Simulation summary

We ran r²SCAN shifted to the HSE06 gap+SOC on BiCaCl6K (P-31c, trigonal) and found that its direct optical absorption onset E_onset at 1 μm⁻¹ is 4.05 eV, its calculated offset of the absorption onset above the band gap is 0.01 eV, its direct optical absorption onset E_onset at 10 μm⁻¹ is 4.05 eV, its direct-transition absorption coefficient α(589 nm) is 0.00 per μm and its ideal solar cell efficiency η (thickness L = 0.5 μm, direct absorption) is 0.0 %.
When BiMg4Sn2 (P21/m, monoclinic) is calculated with r2SCAN, the spectral width of the indefinite-permittivity range is 0.00 eV and the average interband ε₂ between 800 and 2500 nm is 50.
We ran r2SCAN on Fe3Nb2Zn (R-3m, rhombohedral) and found that its volume dependence of the magnetic moment, ∂ln m/∂ln V is 1.48 and its K is 167 GPa.
When Sc5NbGa6 (C2/m) is calculated with r2SCAN, the elastic stiffness C46 is 9.9 GPa.
We ran r2SCAN on Sr2PtIn2 (C2/m) and found that its density of states at the Fermi energy including spin-orbit interaction is 0.56 per eV per atom.
We ran r2SCAN on F6PbPt (R-3m, rhombohedral) and found that its m*_DOS (electrons) is 1.6 m0, its Nc at 300 K is 5.2e+19 cm⁻³, its energy separation between the two lowest conduction bands is 0.00 eV, its hole mass is 2.2 m0, its valence-band density-of-states effective mass is 6.7 m0 and its 300 K effective density of valence-band states NV is 4.3e+20 cm⁻³.
We ran r²SCAN+rVV10 on AsBa2Bi (Cmcm, orthorhombic) and found that its average Bader charge of Ba is 1.25 e, its average Bader charge of Bi is -1.05 e and its average Bader charge of As is -1.44 e.
When P3Tc (Pnma, orthorhombic) is calculated with r2SCAN, the K is 166 GPa.